When the gas-phase dissociative ionization e⁻ + NbO(OH)(OiPr)2 → NbO(OH)(OiPr) + OiPr⁺ (rearranged) + 2 e⁻ is calculated with B2GP-PLYP-D3(BJ)//ωB97X-D3(BJ) (remark: not checked against measurements), the Eth (thermochemical, 0 K) is 10.46 eV.
We ran PBE0-D3(BJ)//ωB97X-D3(BJ) on the gas-phase dissociative electron attachment e⁻ + BMe3(thf) → BMe2(thf)⁻ (as loosely held pieces) + CH3 (thf: tetrahydrofuran) (remark: not checked against measurements) and found that its Eth (thermochemical, 0 K) is 4.34 eV.
We ran ωB97M-V//ωB97X-D3(BJ) on the gas-phase dissociative ionization e⁻ + YCl2(NHtBu) → YCl(NHtBu) + Cl⁺ + 2 e⁻ (remark: not checked against measurements) and found that its Eth (thermochemical, 0 K) is 18.44 eV.
When the gas-phase dissociative electron attachment e⁻ + AlMe2(NEt2) → AlMe2⁻ + NEt2 is calculated with CCSD(T)//ωB97X-D3(BJ) (remark: not checked against measurements), the Eth (thermochemical, 0 K) is 3.14 eV.